Calculated properties

Ni2Mn2GeSi [#26] by r2SCAN → crystallographic density D_x 7.23 g/cm³, E_hull (compound itself excluded from the hull) 10 meV atom⁻¹, cohesive energy per atom 4.47 eV per atom, D(E_F) 0.33 per eV per atom
SnCdAg2Se4 [#6] by r²SCAN+rVV10 → crystallographic density D_x 5.72 g/cm³, E_hull (compound itself excluded from the hull) 65 meV atom⁻¹, cohesive energy per atom 3.07 eV per atom, D(E_F) 0.05 per eV per atom; vs experimental value: SnCdAg2Se4 (orthorhombic, Cmc21): density = 5.821 g/cm³ (calculated from X-ray cell)
K2Sn(SO4)2 [R-3m] by r2SCAN → crystallographic density D_x 3.61 g/cm³, E_hull (compound itself excluded from the hull) 38 meV atom⁻¹, cohesive energy per atom 4.36 eV per atom
Hf15AuGe16 [Cm], no spin by r2SCAN → crystallographic density D_x 11.42 g/cm³, cohesive energy per atom 5.61 eV per atom, D(E_F) 0.31 per eV per atom
HgSHCl [#186] by r²SCAN+rVV10 → crystallographic density D_x 5.50 g/cm³, E_hull (compound itself excluded from the hull) 95 meV atom⁻¹, cohesive energy per atom 2.25 eV per atom
CaV2O10P2 [#43] by r²SCAN+U → crystallographic density D_x 3.63 g/cm³, E_hull (compound itself excluded from the hull) -18 meV atom⁻¹
Hf4C3O [#65] by r2SCAN → crystallographic density D_x 12.92 g/cm³, E_hull (compound itself excluded from the hull) 27 meV atom⁻¹, cohesive energy per atom 7.93 eV per atom, D(E_F) 0.20 per eV per atom
stannite Cu2ZnSiS4 [I-42m], no spin by r2SCAN → crystallographic density D_x 4.05 g/cm³, cohesive energy per atom 3.89 eV per atom; vs experimental value: Cu2ZnSiS4 (α, orthorhombic): density = 3.94 g/cm³ (experimental density)
ZnPd6Ta [#123] by r2SCAN → crystallographic density D_x 12.34 g/cm³, E_hull (compound itself excluded from the hull) -34 meV atom⁻¹, cohesive energy per atom 4.74 eV per atom, D(E_F) 0.35 per eV per atom
RuCeB2 [#62] by r2SCAN → crystallographic density D_x 8.52 g/cm³, E_hull (compound itself excluded from the hull) -5 meV atom⁻¹, cohesive energy per atom 6.28 eV per atom, D(E_F) 0.21 per eV per atom
LiCo3Ga4 [Pmmm] by r2SCAN → crystallographic density D_x 7.92 g/cm³, E_hull (compound itself excluded from the hull) 57 meV atom⁻¹, cohesive energy per atom 3.57 eV per atom, D(E_F) 0.34 per eV per atom
ErAlO3 [Pnma] by HSE06 → crystallographic density D_x 8.07 g/cm³, E_hull (compound itself excluded from the hull) 6 meV atom⁻¹
LaP3O9 [C2221] by r²SCAN+rVV10 → crystallographic density D_x 3.48 g/cm³, E_hull (compound itself excluded from the hull) -2 meV atom⁻¹, cohesive energy per atom 5.88 eV per atom; vs experimental value: LaP3O9 (amorphous): density = 3.26 g/cm³ (melt-quenched glass)
Zr5Ge3B [#193] by r2SCAN → crystallographic density D_x 7.01 g/cm³, cohesive energy per atom 6.05 eV per atom, D(E_F) 0.545 per eV per atom
Al5Dy3O12 garnet by HSEsol → crystallographic density D_x 6.40 g/cm³, E_hull (compound itself excluded from the hull) -1 meV atom⁻¹; vs experimental value: density = 6.2 g/cm³ (garnet)
Zr3YN4 [#221] by r²SCAN+rVV10 → crystallographic density D_x 6.94 g/cm³, E_hull (compound itself excluded from the hull) 51 meV atom⁻¹, cohesive energy per atom 7.18 eV per atom, D(E_F) 0.27 per eV per atom
KCs2SbCl6 [#225] by r²SCAN+rVV10 → crystallographic density D_x 3.10 g/cm³, E_hull (compound itself excluded from the hull) 25 meV atom⁻¹, cohesive energy per atom 3.16 eV per atom
Lu3Fe2Ge7 [Cmmm] by r2SCAN → crystallographic density D_x 8.90 g/cm³, E_hull (compound itself excluded from the hull) 84 meV atom⁻¹, cohesive energy per atom 4.51 eV per atom, D(E_F) 0.48 per eV per atom
Al2Co3Sc [#164] by r2SCAN → crystallographic density D_x 6.07 g/cm³, E_hull (compound itself excluded from the hull) 21 meV atom⁻¹, cohesive energy per atom 4.67 eV per atom, D(E_F) 0.35 per eV per atom
pyrochlore calcium pyroniobate by r2SCAN → crystallographic density D_x 4.42 g/cm³, E_hull (compound itself excluded from the hull) 40 meV atom⁻¹, cohesive energy per atom 6.52 eV per atom; vs experimental value: Ca2Nb2O7 (P21): density = 4.39 g/cm³
alpha-beryllium oxide by r2SCAN → crystallographic density D_x 3.03 g/cm³, E_hull (compound itself excluded from the hull) -2964 meV atom⁻¹, cohesive energy per atom 6.30 eV per atom; vs experimental value: density = 3.03 g/cm³ (wurtzite), cohesive energy = 6.093 eV per atom (experimental atomization energy per formula unit)
Rb3InO3 [P21/c] by r2SCAN → crystallographic density D_x 4.47 g/cm³, E_hull (compound itself excluded from the hull) -9 meV atom⁻¹, cohesive energy per atom 3.41 eV per atom
K3BS3 [P21/c] by r²SCAN+rVV10 → crystallographic density D_x 2.10 g/cm³, E_hull (compound itself excluded from the hull) -112 meV atom⁻¹, cohesive energy per atom 3.85 eV per atom
OsAsSe [#14] by r2SCAN → crystallographic density D_x 10.68 g/cm³, E_hull (compound itself excluded from the hull) 23 meV atom⁻¹, cohesive energy per atom 4.80 eV per atom; vs experimental value: density = 10.77 g/cm³ (arsenopyrite type, 298 K, X-ray density)
ordered HoTe0.2S0.8 [#166] by r2SCAN → crystallographic density D_x 8.17 g/cm³, E_hull (compound itself excluded from the hull) 30 meV atom⁻¹, D(E_F) 0.49 per eV per atom
Sc2RbCl6 [#12] by r2SCAN → crystallographic density D_x 2.35 g/cm³, E_hull (compound itself excluded from the hull) 5 meV atom⁻¹, cohesive energy per atom 4.21 eV per atom
AlTaO4 [Pbcn] by r²SCAN+rVV10 → crystallographic density D_x 7.56 g/cm³, E_hull (compound itself excluded from the hull) -34 meV atom⁻¹, cohesive energy per atom 7.18 eV per atom; vs experimental value: density = 7.47 g/cm³ (alumotantite)
InZnCa [#62] by r²SCAN+rVV10 → crystallographic density D_x 5.24 g/cm³, E_hull (compound itself excluded from the hull) -8 meV atom⁻¹, cohesive energy per atom 2.65 eV per atom, D(E_F) 0.36 per eV per atom
Al5MgSc2 [#123] by r2SCAN → crystallographic density D_x 2.90 g/cm³, E_hull (compound itself excluded from the hull) 22 meV atom⁻¹, cohesive energy per atom 3.88 eV per atom, D(E_F) 0.34 per eV per atom
Ti4YN4 [#87] by r2SCAN → crystallographic density D_x 5.36 g/cm³, E_hull (compound itself excluded from the hull) 102 meV atom⁻¹, cohesive energy per atom 6.38 eV per atom, D(E_F) 0.32 per eV per atom
SnSm2I2 [#166] by r²SCAN+rVV10 → crystallographic density D_x 6.14 g/cm³, E_hull (compound itself excluded from the hull) -43 meV atom⁻¹
ZrSc2N3 [#164] by r2SCAN → crystallographic density D_x 5.33 g/cm³, cohesive energy per atom 6.82 eV per atom, D(E_F) 0.164 per eV per atom